Computed values

| Formula | Space group | System | Method | Volume [Å³/atom] |
|---|---|---|---|---|
| Sn$_{2}$MnTe$_{4}$ | No. 12 | - | DFT (PBEsol) | 28.9 |
| ditantalum silicide | No. 140 | (110) plane strained biaxially by -1.2% | DFT (PBEsol) | 15.6 |